First-principles data

MACE-MPA-0 (machine-learned potential) predicts that M'-type lutetium tantalate (remark: doubtful: it relaxed to a cell whose proportions differ from the given one's by over 8%) has a formation energy per atom of -3.5 eV atom⁻¹.

N12 gives TiCoIrAg [No. 93] (remark: doubtful: it includes the strain energy of another functional's geometry) a formation energy per atom of -0.1 eV atom⁻¹.

DFT (PBEsol) predicts that Sc₄Bi₃Te [No. 65] has a formation energy per atom of -0.9 eV atom⁻¹.

r2SCAN+rVV10 predicts that MoPtTe₄ [No. 187] has a formation energy per atom of -0.2 eV atom⁻¹.

DFT (PBEsol) predicts that V₂Au₃Zn [No. 123] has a formation energy per atom of -0.1 eV atom⁻¹.

DFT (PBEsol) predicts that Ca2HfSnPN3 [Pm] has a formation energy per atom of -0.9 eV atom⁻¹.

DFT (PBEsol) gives Ge4Te3Se [Pm-3m] a formation energy per atom of -0.1 eV atom⁻¹.

SevenNet-0 (machine-learned potential) gives Ta₂Pd₃Pt₃ [No. 47] a formation energy per atom of -0.6 eV atom⁻¹.